Computed values

| Compound | System | Theory | Remark | Result |
|---|---|---|---|---|
| bare Ru(0001) | reaction [C5H7N2]* + Ru(tmm)(CO)3 → [C5H7N2]Ru(tmm)(CO)2* + CO (Ru(tmm)(CO)3 = tricarbonyl(trimethylenemethane)ruthenium) at a full inhibitor layer of 1,3-dimethylimidazol-2-ylidene (bound by IMe → C5H7N2* + ½ H2; 3.8 per nm²), 1.57 nm² cell, gas at 10 Pa | transition-state theory on rev-vdW-DF2//r2SCAN+rVV10 | not checked against measurements; from a constrained structure, not a true saddle; the final products' energy is unknown; with estimated vibrations | log10 of the net rate per site in s⁻¹ at 150 °C, ignoring competing reactions -50.3; log10 of the net rate per site in s⁻¹ at 250 °C, ignoring competing reactions -40.9; log10 of the net rate per site in s⁻¹ at 350 °C, ignoring competing reactions -34.5 |
| β-Si3N4(0001) (6.0 NH2/nm², 6.0 NH/nm²) | Cl atom (in Cl2H2NZr; bonded to Zr; accepting an H bond from N; Cl-Zr 2.52 Å) of the adsorbed product of the step N-ZrCl3* + NH3 → N-ZrCl2(NH2)* + HCl (earlier: ZrCl4 binds at N-H and loses Cl as HCl), surface coverage 0.67 nm⁻² | PBEsol ΔSCF on r2SCAN+rVV10 geometries | not checked against measurements; the product may have lower forms | Cl 2p3/2 XPS chemical shift referenced to the Cl atom bonded to Zr in the free ZrCl4 molecule -4.05 eV |
| one Fe atom on free-standing monolayer 1T-ZrS2 with one S vacancy in the upper face | where it lands from above, in a periodic sheet of 47 atoms | HSE06+rVV10 on r2SCAN+rVV10 geometries | - | highest occupied molecular orbital (HOMO) energy with respect to the vacuum on the atom's side of the sheet -5.27 eV; LUMO energy relative to the vacuum level on the atom's side -4.97 eV |
| C2H8N2 binding to [Fe(H2O)6]³⁺ in water (giving [Fe(C2H9N2)(OH)(H2O)4]³⁺ + H2O) | ligand, in any protonation state: ethylenediamine | ωB97M-V/SMD//B3LYP-D4 with no outer waters | this method missed its lab check; the method's mean absolute error on like measurements is 8.1 log units | decadic logarithm of the complexation constant at 25 °C 18.9; standard Gibbs free energy change for the reaction at 25 °C -107.7 kJ/mol |
| free-standing (011) slab of monoclinic (P21/c) Hf0.5Zr0.5O2 with 3 cation layers | alternating Hf and Zr planes, bare surfaces | one-shot HSE06 on r2SCAN+rVV10 orbitals and geometries | not checked against measurements; the k-mesh can miss a band edge | surface ionization potential on the side where the vacuum level lies higher 8.00 eV; ionization energy (IE) on the side with the lower vacuum energy 7.26 eV; EEA on the high-vacuum-level side of the film 3.04 eV; lower-vacuum-level-side electron affinity 2.29 eV; theoretical energy gap (counting any surface states) 4.97 eV |
| amorphous HfO2 with 6.7×10¹⁴ OH/cm² | reaction [C5H13O2Si]* + Ru(tmm)(CO)3 → [C5H13O2Si]Ru(tmm)(CO)2* + CO (Ru(tmm)(CO)3 = tricarbonyl(trimethylenemethane)ruthenium) at a full inhibitor layer of trimethoxy(propyl)silane (bound by Si(nPr)(OMe)3 + H* → SiC5H13O2* + CH4O; 2.5 per nm²), less one molecule per cell,, 1.19 nm² surface unit cell | HSE06-D3(BJ)//r2SCAN+rVV10 | not checked against measurements; one patch of a glass that a learned potential made | energy change of reaction from isolated reactants to adsorbed products 0.62 eV; reaction energy from the separated reactants to the separated products 0.81 eV |
| gas-phase conversion of Zn(CH3)2 to Zn(HCOO)(CH3) via protonolysis by HCOOH with release of CH4 | - | CCSD(T)//ωB97X-D3(BJ) | - | 298 K reaction enthalpy -127.0 kJ/mol |
| amorphous Al2O3 with 7.2×10¹⁴ OH/cm² | reaction OH* + HCOOH → O2CH* + H2O, 1.11 nm² surface unit cell | optB88-vdW//r2SCAN+rVV10 | not checked against measurements; one patch of a glass that a learned potential made; the slab has a lower form | energy change of reaction from isolated reactants to adsorbed products -1.22 eV |